DFT results

Calculations on the reaction O-H* + Ta(OEt)5 → O-Ta(OEt)4* + EtOH (first ligand exchange) on α-Al2O3(0001) hydroxylated to 15.3 bridging OH/nm² (1.37 nm² cell) with RPBE//r2SCAN+rVV10 (remark: r2SCAN+rVV10 missed its lab check on barriers; the path ends above the lowest product, and the step's own rise may be far lower) yield an overall barrier (largest rise from any state to a later one, desorption included) of 1.19 eV.